Calculated properties

Within RPBE, fluorine displaced off-center from the ruthenium lattice site in ruthenium [P63/mmc] (remark: not checked against measurements) is found to have a formation energy relative to the most stable F site of 0.00 eV.
Within TASK on r2SCAN geometries, Te-doped 3C-SiC (F-43m) with 3.7% of the Si sites substituted (1.8×10²¹ cm⁻³) (periodic dopant array, charge state q = 0, cell fixed to the undoped r2SCAN lattice, local symmetry -43m, no SOC) (remark: not checked against measurements; another form is close in energy, and other methods may prefer it) is found to have a M_rms·V_cell for dopant scattering of electrons (q = 0.96 Å⁻¹, states 0.89 eV from Ec) of 2 eV Å³.
Within r2SCAN+rVV10, Si,Ti-codoped polar orthorhombic HfO2 (Pca2₁) with 3.12% Si and 3.12% Ti on the cation sites (unstressed, disorder represented by a single Hf30SiTiO64 quasirandom cell) is found to have a crystal density of 10.170 g/cm³ and an effective IR-active phonon frequency of 293 cm^-1.
The reaction BuSH → SH* + C4H9* (BuSH = butanethiol) on bare Ta(110) surface (lateral cell area: 1.23 nm²) was studied in optB88-vdW//r2SCAN+rVV10 (remark: not checked against measurements), where its ΔEr for forming the adsorbed products from the non-interacting reactants, with the surface annealed equals -3.49 eV.